First-principles data

compound	case	functional	remark	smallest bonded Al–N distance [angstrom]	maximum Al–N bond length [angstrom]	length of the Al-P bond to the adsorbed species [angstrom]
partially F-terminated AlN(0001) (three F to every four top Al atoms)	surface Al atom (bonded to 3 N, and to P of the adsorbate; 1.7 Å below the adsorbate-free surface's top heavy atom) beside intact adsorbed PH3, 1.00 nm⁻² coverage	r2SCAN+rVV10	the slab has an unscreened polarization field; a bond of the surface opens	1.89	1.91	2.45